Calculated properties

With DFT-r2SCAN, we obtain for FePt5 in Cmmm a maximum local magnetic moment of 3.56 μB, a magnetization of 0.68 T, a Fermi-level spin polarization magnitude of 13 % and an energetic preference for ferromagnetism over the lowest-lying alternative ordering of 22 meV per magnetic atom. With DFT-r2SCAN, we obtain for ZnZr4N3 in P63/mmc a calculated electronic band gap of 0.00 eV. Calculations on Mg6GaGe2 in Immm with DFT-PBEsol yield an E_form of -0.20 eV per atom. Calculations on the (100) surface plane of Nb5Ga in Cmmm with DFT-r2SCAN yield a surface energy of 2.24 J/m2. Calculations on the (331) surface plane of zincblende aluminium antimonide with DFT-r2SCAN (remark: may be polar) yield a surface energy of 0.86 J/m2. With Boltzmann equation in r2SCAN, with Cd's mass set to 65.4, we obtain for Mg2Cd3SeS4 in I-4m2 (temperature: 300, mass of: Cd, mass: 65.4) a κl,avg (300 K, BTE, r2SCAN, mass of one element modified) of 9.90 W/(m K), a r2SCAN Boltzmann-transport lattice thermal conductivity κl along the best-conducting direction at 300 K after mass substitution on one element of 10.98 W/(m K), a κ_lat along the lowest-conductivity axis (T = 300 K, BTE, r²SCAN, mass of one atomic species changed) of 7.76 W/(m K), a lattice thermal conductivity anisotropy κ_max/κ_min at 300 K with one element's mass changed (BTE, r2SCAN) of 1.41, an orientationally averaged lattice thermal conductivity κl at 300 K with monoisotopic elements and mass substitution on one species (Peierls–Boltzmann equation, r2SCAN) of 10.18 W/(m K) and a r²SCAN BTE mode-averaged phonon linewidth normalized by frequency at 300 K with mass substitution on one element of 1.16 %. With DFT-r2SCAN, we obtain for barium digermanate in Cmce a static dielectric constant κ of 13.5. With DD-r2SCANH, we obtain for CaTi4O9 in P4/n a bandgap difference (lowest direct − fundamental, DD-r2SCANH) of 0.02 eV.